With r2SCAN-L, we obtain for Ti3Ta3C4Si2 (P-3m1, No. 164) a density of states within about 0.4 eV of the Fermi level of 0.355 states/eV per atom.

Calculations on Ir substituting for Zn in chalcopyrite ZnGeAs2 (I-42d) (1 in 8) with r²SCAN yield a computed gap between filled and empty levels of 0.000 eV.

With r²SCAN, we obtain for Li2SrPH (Cmcm, No. 63) a volume of 16.3 Å³ per atom.

With HSE06, we obtain for a (11-20)-oriented ordered Cd0.2Zn0.8S0.4Se0.6 surface (R3m, No. 160) (7.9 Å slab) a computed band gap of 2.91 eV.

With HISS, we obtain for a (100)-oriented MnAuO3 surface (P2_1/m, No. 11) (8.9 Å slab) (remark: not the ground state) an ionization energy of 8.88 eV.

Calculations on Si2AsNO (P2_1, No. 4) with LDA (remark: doubtful: the cell and its end members may not have kept one structure) yield an energy of mixing from Si2N2O and Si2As2O in the Cmc21 structure of 153.9 meV/atom.

With r²SCAN, we obtain for a (100)-oriented Sr2Pd4As3 surface (I-4m2, No. 119) (4.3 Å slab) a work function of 3.81 eV.

Calculations on a neutral Nb-on-Mo antisite in NbMoO4 (I-4m2, No. 119) (supercell of 30 atoms) with r²SCAN yield a mean outward shift of the defect site's first shell of neighbours of -0.047 Å and a largest shift of a host atom of 0.128 Å.